Formula & Case & Method & Mean anion–cation relative displacement [Å] & Average dynamical charge per anion along the switching path [e] \\
\hline
polar orthorhombic Hf0.5Zr0.5O2 (space group Pca2₁) & stress-free cell, one SQS of composition Hf16Zr16O64, uniform +P to -P reversal, polar ↔ spacer layers & r2SCAN+rVV10 & 0.574 & -1.96 \\
w-Al0.75Sc0.25N:La with La at 16.7% of cation sites & (0001) thin film, in-plane biaxial strain +2%, one Al28Sc12La8N48 quasirandom supercell, homogeneous ferroelectric switching along the path through the planar h-BN-like configuration & r2SCAN+rVV10 & 0.994 & -3.04 \\